Calculated properties

Task: estimate the r2SCAN+D3(BJ) result for the silver gold telluride Ag3AuTe2 in I4132, no. 214.
Answer: mean electron effective mass 0.27 m_e